| compound | symmetry | case | theory | remark | result | observed |
|---|---|---|---|---|---|---|
| PdCu2Si | I-4m2 | - | GGA-PBEsol | - | ΔE_f -0.27 eV atom⁻¹ | - |
| LaCo2B2 | I4/mmm | -1.5% uniaxial strain along [001] | PET-MAD-S 1.6 (machine-learned potential) | - | E_strained − E_unstrained 1.730 meV atom⁻¹; uniaxial tensile stress (negative in compression) -2.726 GPa | - |
| La7YO12 | Pm, No. 6 | -1.6% biaxial strain in the (001) plane | HSE | - | theoretical direct band gap 4.028 eV; E_strained − E_unstrained 5.746 meV atom⁻¹; mean in-plane stress (negative in compression) -3.606 GPa | - |
| CrVO4-type GaPO4 | - | - | r²SCAN | - | ΔE_f -2.33 eV atom⁻¹ | GaPO4 (trigonal, P3121): formation enthalpy = -1413 kJ/mol |
| ZnTe | P6_3mc, No. 186 | -1% biaxial strain in the (0001) plane | r²SCAN | - | strain perpendicular to the (0001) plane 0.526 % | - |
| TiAgCoCu | Pmmm, No. 47 | - | BLYP | - | N(E) within ~0.2 eV of E_F 0.962 states/eV per atom; mean carrier speed at the Fermi energy 2.507 10⁵ m/s | - |
| VHf2NbO8 | Cmm2, No. 35 | - | PET-OMat-S (machine-learned potential) | without LO-TO splitting | top zone-centre optical mode 776 cm-1 | - |
| Pt7Si | Fm-3m, No. 225 | - | PET-OMat-S (machine-learned potential) | - | bulk modulus K 219 GPa | - |
| EuOBr | P4/nmm, No. 129 | - | rev-vdW-DF2+SOC | - | theoretical bandgap 0.00 eV | - |
| Ca6SO2F6 | P-31m, No. 162 | - | r2SCAN+D3(BJ) | - | mass per unit volume 3.158 g/cc; mean nearest-neighbour (NN) spacing 2.289 Å; lattice parameter a 6.434 Å; lattice parameter c 6.139 Å; average distance from the F site to its 3 nearest neighbors 2.312 Å | - |
| SeS | P1, No. 1 | +3% biaxial strain in the (001) plane, other dimensions held | LDA | doubtful | electron effective mass m* 0.83 mₑ | - |
| ZnSiPSb | Cc, No. 9 | on the lattice of ZnSiPAs | HSE | - | electron effective mass m* 0.32 mₑ | - |
| HfTe2 | P6_3mc, No. 186 | - | r2SCAN+D3(BJ) | - | N(E) within ~0.2 eV of E_F 0.188 states/eV per atom | - |
| MnCo3Ga2 | P-3m1, No. 164 | - | GGA-PBEsol | doubtful | spin polarization near the Fermi level 39.98 % | - |
| LaIrAs | I4_1md, No. 109 | -4.5% uniaxial strain along [100] | BLYP | doubtful: the average over energy may be far from the value at the Fermi level itself, and can even change the other way | N(E) within ~0.2 eV of E_F 0.557 states/eV per atom | - |
| TaWS2Se2 | R3m, No. 160 | - | rev-vdW-DF2 | - | ΔE_f -0.87 eV atom⁻¹ | - |
| K3AsP2 | C2/c | +1.6% uniaxial strain along [100], other dimensions held | DD-r2SCANH | - | theoretical direct band gap 1.540 eV | - |
| Sn3Ge7Si2 | Cm, No. 8 | +2% biaxial strain in the (010) plane | GGA-PBEsol | - | atomic volume 25.5 Å³ per atom | - |
| Na2Se5 | C2/m, No. 12 | +1.5% shear strain between [001] and [010] | evGW0@r2SCAN | - | theoretical direct band gap 1.852 eV; median energy of optical transitions 3.705 eV | - |
| Cd4ZnGaN2 | P-6m2 | - | r²SCAN | - | N(E) within ~0.2 eV of E_F 0.325 states/eV per atom | - |
| C8H10N2O6 | P1 | at 1.5 GPa | GW (G₀W₀@HSE06) | - | theoretical bandgap 6.30 eV | - |
| γ-nitrogen (N) | - | at 1 GPa | MVS | - | electron effective mass m* 1.15 mₑ | - |
| TiNb2Mo3 | Cmmm, No. 65 | -0.75% biaxial strain in the (010) plane | AM05 | - | N(E) within ~0.2 eV of E_F 1.037 states/eV per atom | - |
| Ca4AsS2Cl | I4/mmm, No. 139 | - | r²SCAN | - | atomic volume 24.5 Å³ per atom | - |